Calculated properties

Crystal, Case, Functional, Remark, Zinc-67 quadrupolar coupling C_Q [MHz]
amorphous InGaZnO4 cooled from the melt at 270 K/ps, "Zn atom (bonded to 3 O; to 4 O without the defect; 2.49 Å from the defect) at an O vacancy (charge 0; the missing O was bonded to 1 In, 1 Ga and 2 Zn; nearest metals Ga at 1.7 Å, In at 1.8 Å, Zn at 2.5 Å, Zn at 2.6 Å and Ga at 3.4 Å)", HSE06 on r2SCAN geometries, such values missed their lab check; a learned potential made the glass, 48.4